Relaxed structures from a DFT study of CH3 adsorbed on Al-terminated Al3Ta(110) precovered with 9.3 C per nm²

They can include metastable forms and reference structures, such as a clean host or a free molecule. Learned potentials proposed many of the starting structures, and made any amorphous part.

A slab (Al66C14H3Ta18), relaxed in rev-vdW-DF2 with the first 48 atoms held:
101
Lattice="10.8783 0 0 -2.7196 12.8247 0 0 0 25" pbc="T T F"
Al 1.36 2.138 6
Al 4.079 2.138 6
Al 6.799 2.138 6
Al 9.518 2.138 6
Al -1.36 6.412 6
Al 1.36 6.412 6
Al 4.079 6.412 6
Al 6.799 6.412 6
Al -1.36 10.687 6
Al 1.36 10.687 6
Al 4.079 10.687 6
Al 6.799 10.687 6
Al 0 0 7.36
Ta 2.72 0 7.36
Al 5.439 0 7.36
Ta 8.159 0 7.36
Ta 0 4.275 7.36
Al 2.72 4.275 7.36
Ta 5.439 4.275 7.36
Al 8.159 4.275 7.36
Al 0 8.55 7.36
Ta 2.72 8.55 7.36
Al 5.439 8.55 7.36
Ta 8.159 8.55 7.36
Al 1.36 2.138 8.72
Al 4.079 2.138 8.72
Al 6.799 2.138 8.72
Al 9.518 2.138 8.72
Al -1.36 6.412 8.72
Al 1.36 6.412 8.72
Al 4.079 6.412 8.72
Al 6.799 6.412 8.72
Al -1.36 10.687 8.72
Al 1.36 10.687 8.72
Al 4.079 10.687 8.72
Al 6.799 10.687 8.72
Ta 0 0 10.079
Al 2.72 0 10.079
Ta 5.439 0 10.079
Al 8.159 0 10.079
Al 0 4.275 10.079
Ta 2.72 4.275 10.079
Al 5.439 4.275 10.079
Ta 8.159 4.275 10.079
Ta 0 8.55 10.079
Al 2.72 8.55 10.079
Ta 5.439 8.55 10.079
Al 8.159 8.55 10.079
Al 9.391 1.983 11.325
Al 1.186 2.095 11.286
Al 3.951 2.134 11.343
Al 6.602 2.161 11.282
Al 6.944 10.647 11.335
Al 4.206 6.443 11.399
Al 6.868 6.425 11.35
Al -1.233 10.719 11.402
Al 4.128 10.777 11.369
Al -1.3 6.3 11.542
Al 1.45 6.377 11.534
Al 1.405 10.713 11.484
Ta 8.339 8.46 12.742
Al 8 3.772 12.804
Ta -0.196 3.853 12.803
Ta 3.058 8.666 12.834
Ta 2.38 0.293 12.937
Ta 5.314 4.241 12.87
Al 7.832 12.558 12.886
Ta 7.485 0.25 12.952
Al 0.137 8.544 13.034
Al 2.487 3.623 13.13
Al 5.673 9.242 13.159
C 1.063 2.083 13.383
C 6.577 2.282 13.376
C 4.464 10.904 13.395
C 1.694 7.282 13.502
C 7.39 10.339 13.456
Al 4.929 1.133 13.67
C -1.304 7.026 13.731
Al 6.202 6.809 13.845
Al 2.596 11.185 14
C 9.135 0.389 14.115
Al 0.413 6.029 14.109
C 4.538 7.846 14.061
Al -1.54 10.528 14.118
C 6.859 5.013 14.166
C 3.802 4.482 14.318
Al 3.323 6.375 14.344
C 9.302 3.655 14.506
Al 8.663 5.544 14.601
Al 6.079 11.337 14.73
Al 10.183 1.912 14.798
C -0.891 12.169 14.811
C 3.682 1.417 15.227
Al 7.147 3.239 15.153
Al 1.684 1.279 15.387
Al 0.949 12.284 15.541
Al 4.52 3.149 15.6
C 5.899 10.78 16.603
H 5.639 9.713 16.685
H 5.11 11.358 17.11
H 6.839 10.945 17.156

A slab (Al66C14H3Ta18), relaxed in rev-vdW-DF2 with the first 48 atoms held:
101
Lattice="10.8783 0 0 -2.7196 12.8247 0 0 0 25" pbc="T T F"
Al 1.36 2.138 6
Al 4.079 2.138 6
Al 6.799 2.138 6
Al 9.518 2.138 6
Al -1.36 6.412 6
Al 1.36 6.412 6
Al 4.079 6.412 6
Al 6.799 6.412 6
Al -1.36 10.687 6
Al 1.36 10.687 6
Al 4.079 10.687 6
Al 6.799 10.687 6
Al 0 0 7.36
Ta 2.72 0 7.36
Al 5.439 0 7.36
Ta 8.159 0 7.36
Ta 0 4.275 7.36
Al 2.72 4.275 7.36
Ta 5.439 4.275 7.36
Al 8.159 4.275 7.36
Al 0 8.55 7.36
Ta 2.72 8.55 7.36
Al 5.439 8.55 7.36
Ta 8.159 8.55 7.36
Al 1.36 2.138 8.72
Al 4.079 2.138 8.72
Al 6.799 2.138 8.72
Al 9.518 2.138 8.72
Al -1.36 6.412 8.72
Al 1.36 6.412 8.72
Al 4.079 6.412 8.72
Al 6.799 6.412 8.72
Al -1.36 10.687 8.72
Al 1.36 10.687 8.72
Al 4.079 10.687 8.72
Al 6.799 10.687 8.72
Ta 0 0 10.079
Al 2.72 0 10.079
Ta 5.439 0 10.079
Al 8.159 0 10.079
Al 0 4.275 10.079
Ta 2.72 4.275 10.079
Al 5.439 4.275 10.079
Ta 8.159 4.275 10.079
Ta 0 8.55 10.079
Al 2.72 8.55 10.079
Ta 5.439 8.55 10.079
Al 8.159 8.55 10.079
Al 1.207 2.116 11.201
Al 9.421 2.064 11.309
Al 4.039 2.18 11.26
Al 6.683 2.18 11.285
Al 6.881 6.401 11.348
Al 4.209 6.394 11.386
Al 4.183 10.751 11.443
Al -1.242 6.335 11.506
Al -1.283 10.669 11.5
Al 6.905 10.655 11.461
Al 1.444 6.325 11.588
Al 1.446 10.803 11.661
Ta 2.498 0.429 12.686
Ta -0.073 3.95 12.659
Ta 8.338 8.384 12.741
Ta 5.356 4.18 12.835
Ta 7.791 0.286 12.915
Al 8.081 3.729 12.91
Al 10.772 0.157 12.98
Al 2.565 3.574 12.97
Al 0.303 8.599 13.08
Ta 3.12 8.607 13.053
Al 5.176 0.783 13.293
C 1.136 2.109 13.321
C 6.634 2.261 13.375
C 4.942 10.948 13.444
C 1.808 7.084 13.559
Al 5.886 9.213 13.614
C 1.678 10.162 13.716
Al 6.218 6.678 13.833
C -1.225 7.24 13.812
Al 0.355 6.022 14.179
C 4.587 7.797 14.235
C -1.37 12.055 14.224
C 9.281 0.72 14.254
C 3.833 4.237 14.328
C 7.002 4.894 14.295
Al 3.462 6.174 14.317
Al 8.455 10.419 14.362
Al 3.282 11.227 14.505
Al 8.742 5.649 14.623
Al 0.52 11.527 14.561
C 3.727 0.678 14.68
C -0.691 4.285 14.65
Al -0.426 2.292 14.86
Al 6.212 11.694 15.003
Al 1.769 0.966 15.243
Al 6.676 3.155 15.218
Al 4.2 2.526 15.35
C 3.485 11.315 16.487
H 4.236 12.045 16.843
H 3.751 10.33 16.904
H 2.538 11.64 16.952

A slab (Al66C14H3Ta18), relaxed in rev-vdW-DF2 with the first 48 atoms held:
101
Lattice="10.8783 0 0 -2.7196 12.8247 0 0 0 25" pbc="T T F"
Al 1.36 2.138 6
Al 4.079 2.138 6
Al 6.799 2.138 6
Al 9.518 2.138 6
Al -1.36 6.412 6
Al 1.36 6.412 6
Al 4.079 6.412 6
Al 6.799 6.412 6
Al -1.36 10.687 6
Al 1.36 10.687 6
Al 4.079 10.687 6
Al 6.799 10.687 6
Al 0 0 7.36
Ta 2.72 0 7.36
Al 5.439 0 7.36
Ta 8.159 0 7.36
Ta 0 4.275 7.36
Al 2.72 4.275 7.36
Ta 5.439 4.275 7.36
Al 8.159 4.275 7.36
Al 0 8.55 7.36
Ta 2.72 8.55 7.36
Al 5.439 8.55 7.36
Ta 8.159 8.55 7.36
Al 1.36 2.138 8.72
Al 4.079 2.138 8.72
Al 6.799 2.138 8.72
Al 9.518 2.138 8.72
Al -1.36 6.412 8.72
Al 1.36 6.412 8.72
Al 4.079 6.412 8.72
Al 6.799 6.412 8.72
Al -1.36 10.687 8.72
Al 1.36 10.687 8.72
Al 4.079 10.687 8.72
Al 6.799 10.687 8.72
Ta 0 0 10.079
Al 2.72 0 10.079
Ta 5.439 0 10.079
Al 8.159 0 10.079
Al 0 4.275 10.079
Ta 2.72 4.275 10.079
Al 5.439 4.275 10.079
Ta 8.159 4.275 10.079
Ta 0 8.55 10.079
Al 2.72 8.55 10.079
Ta 5.439 8.55 10.079
Al 8.159 8.55 10.079
Al 1.248 2.081 11.218
Al 9.463 2.074 11.291
Al 4.058 2.171 11.257
Al 6.714 2.183 11.267
Al 6.853 6.404 11.346
Al 4.168 10.738 11.342
Al 4.195 6.412 11.445
Al -1.26 10.677 11.417
Al -1.297 6.322 11.546
Al 1.402 6.334 11.646
Al 1.406 10.775 11.641
Al 6.893 10.777 11.552
Ta -0.045 3.919 12.646
Ta 2.581 0.386 12.717
Ta 8.287 8.424 12.759
Ta 7.925 0.368 12.911
Al 8.139 3.713 12.923
Ta 5.406 4.13 12.854
Ta 2.886 8.54 12.855
Al 2.575 3.549 12.965
Al -0.001 0.112 13.089
Al 5.507 9.048 13.086
Al 5.248 0.821 13.274
C 1.159 2.071 13.345
C 6.731 2.228 13.366
Al 0.153 8.661 13.356
C -1.404 7.091 13.739
C 7.058 10.114 13.665
C 1.674 10.201 13.722
Al 6.182 6.617 13.835
C 1.6 7.147 13.76
Al 3.553 11.105 13.849
C 4.46 7.566 13.903
Al 0.204 5.965 14.199
C 9.379 0.545 14.326
C 3.824 4.25 14.289
C 6.954 4.849 14.293
Al -1.959 10.402 14.275
Al 3.245 6.146 14.374
C -1.21 12.121 14.424
C -0.804 4.174 14.614
C 3.841 0.755 14.669
Al 8.655 5.565 14.727
Al 0.721 11.62 14.706
Al -0.449 2.205 14.853
Al 6.215 11.47 14.921
Al 6.737 3.089 15.239
Al 1.88 1.068 15.27
Al 4.253 2.596 15.346
C 6.058 11.021 16.836
H 5.684 9.998 16.994
H 7.041 11.102 17.33
H 5.377 11.718 17.35

A slab (Al66C14H3Ta18), relaxed in rev-vdW-DF2 with the first 48 atoms held:
101
Lattice="10.8783 0 0 -2.7196 12.8247 0 0 0 25" pbc="T T F"
Al 1.36 2.138 6
Al 4.079 2.138 6
Al 6.799 2.138 6
Al 9.518 2.138 6
Al -1.36 6.412 6
Al 1.36 6.412 6
Al 4.079 6.412 6
Al 6.799 6.412 6
Al -1.36 10.687 6
Al 1.36 10.687 6
Al 4.079 10.687 6
Al 6.799 10.687 6
Al 0 0 7.36
Ta 2.72 0 7.36
Al 5.439 0 7.36
Ta 8.159 0 7.36
Ta 0 4.275 7.36
Al 2.72 4.275 7.36
Ta 5.439 4.275 7.36
Al 8.159 4.275 7.36
Al 0 8.55 7.36
Ta 2.72 8.55 7.36
Al 5.439 8.55 7.36
Ta 8.159 8.55 7.36
Al 1.36 2.138 8.72
Al 4.079 2.138 8.72
Al 6.799 2.138 8.72
Al 9.518 2.138 8.72
Al -1.36 6.412 8.72
Al 1.36 6.412 8.72
Al 4.079 6.412 8.72
Al 6.799 6.412 8.72
Al -1.36 10.687 8.72
Al 1.36 10.687 8.72
Al 4.079 10.687 8.72
Al 6.799 10.687 8.72
Ta 0 0 10.079
Al 2.72 0 10.079
Ta 5.439 0 10.079
Al 8.159 0 10.079
Al 0 4.275 10.079
Ta 2.72 4.275 10.079
Al 5.439 4.275 10.079
Ta 8.159 4.275 10.079
Ta 0 8.55 10.079
Al 2.72 8.55 10.079
Ta 5.439 8.55 10.079
Al 8.159 8.55 10.079
Al 1.311 2.059 11.248
Al 3.996 2.121 11.343
Al 9.344 2.071 11.25
Al 6.633 2.218 11.275
Al 4.182 6.425 11.398
Al 6.859 6.424 11.366
Al -1.259 10.676 11.394
Al 4.189 10.777 11.383
Al -1.295 6.325 11.528
Al 1.371 10.667 11.471
Al 6.968 10.731 11.488
Al 1.412 6.363 11.592
Ta -0.097 3.832 12.652
Ta 2.46 0.12 12.837
Al 10.652 0.448 12.843
Ta 8.295 8.442 12.783
Ta 5.284 4.194 12.867
Ta 2.917 8.622 12.92
Ta 7.69 0.515 13
Al 2.524 3.68 13.041
Al 8.069 3.847 12.961
Al 0.105 8.693 13.235
C 6.722 2.372 13.35
Al 5.577 9.278 13.302
C 1.157 2.042 13.391
C 4.595 11.098 13.403
C 1.601 7.187 13.603
C 1.512 10.185 13.557
Al 2.755 11.694 13.567
Al 4.984 1.387 13.741
C 7.328 10.172 13.669
Al 6.068 6.734 13.825
C -1.38 7.204 13.864
Al 0.182 5.976 14.023
Al -1.722 10.848 13.977
C 4.448 7.869 14.116
C 9.281 0.579 14.323
C 6.86 4.976 14.327
C 3.731 4.522 14.352
Al 3.242 6.382 14.425
C 9.885 4.174 14.501
Al 6.235 11.501 14.528
Al 8.58 5.688 14.765
C -0.595 12.27 14.824
Al 10.321 2.212 14.973
Al 0.648 10.837 15.247
Al 6.493 3.248 15.276
Al 1.853 1.33 15.373
Al 3.882 2.992 15.599
H 1.674 9.203 16.945
C 1.284 10.231 17.003
H 2.105 10.871 17.365
H 0.484 10.262 17.758
